With r2SCAN meta-GGA, we obtain for InPd5 [Cmmm, orthorhombic] a mean interband ε″ (800–2500 nm) of 44. With r2SCAN meta-GGA, we obtain for AuGeZr [Pnma, orthorhombic] a mean interband ε″ (800–2500 nm) of 27.